DFT results

* subsurface N_i below the stepped Mo(321) surface, 10.8 N/nm² adlayer (6 per cell), weakest-bound atom placed in its most stable position at most 2.15 Å beneath the surface, all others adsorbed: RPBE on rescaled rev-vdW-DF2 geometries (remark: the same calculation in rev-vdW-DF2 missed its lab check on pure metals; metastable, as a structure with another adatom moved lies lower) energy relative to the N adatom 0.75 eV